At the DFT (r2SCAN) level, a slab model of the (101) surface of MoCr8 (≈8-Å-thick layer, film plane {310} in the underlying cubic frame, outermost Cr exchanged for Fe) (remark: doubtful) shows a vacuum work function of 4.35 eV.
At the DFT (r2SCAN) level, a (0001) film of EuHg3 (about 8 Å thick, with Y for the outermost Eu) shows a vacuum work function of 4.13 eV.
According to hybrid DFT (HSE06), rhombohedral Sc4Pd2CuIn(10-10) surface (R-3m) (6.8 Å thick) has a vacuum work function of 3.44 eV.
According to DFT (r2SCAN), cubic MgZrRhIn(110) surface (F-43m) (4.6 Å thick) has a vacuum work function of 3.85 eV.
At the hybrid DFT (HSE06) level, orthorhombic Zr3TaN2(010) surface (Cmcm) (11.0 Å thick) shows a vacuum work function of 3.60 eV.
According to DFT (PBEsol), monoclinic Zr2TiN2(001) surface (C2/m) (11.3 Å thick) has a vacuum work function of 3.10 eV.
According to hybrid DFT (HSE06), hexagonal Fe3As(0001) surface (P6_3/mmc) (6.3 Å thick) has a vacuum work function of 4.40 eV.
According to DFT (r2SCAN), tetragonal CuAl4(110) surface (I4/mmm) (4.0 Å thick) has a vacuum work function of 4.56 eV.
At the DFT (r2SCAN) level, tetragonal CoCu3Al4(110) surface (P4/mmm) (8.2 Å thick) shows a vacuum work function of 4.70 eV.
According to DFT (PBEsol), tetragonal Rb2CrCl4(100) surface (I4/mmm) (12.4 Å thick) (remark: doubtful) has a vacuum work function of 3.46 eV.
According to DFT (PBEsol), the (001) surface of CrRh2 (I4/mmm) (11.0 Å film) has a vacuum work function of 4.73 eV.
According to r²SCAN+rVV10, an ultrathin sheet of rhombohedral Zr3VS8 (R-3m) (number of layers: 1) has a vacuum work function of 6.35 eV.
At the DFT (r2SCAN) level, the (001) surface of SrIn2Bi (Pmmn) (15.2 Å film) shows a vacuum work function of 3.35 eV.
According to DFT (PBEsol), monoclinic Zr2Pt2Ga(010) surface (C2/c) (5.6 Å thick) has a vacuum work function of 3.82 eV.
According to optB86b-vdW, an ultrathin sheet of monoclinic VPdTe4 (Cm) (number of layers: 1) (remark: doubtful) has a vacuum work function of 4.75 eV.
At the hybrid DFT (HSE06) level, orthorhombic TbZn3(001) surface (Pnma) (4.9 Å thick) shows a vacuum work function of 3.11 eV.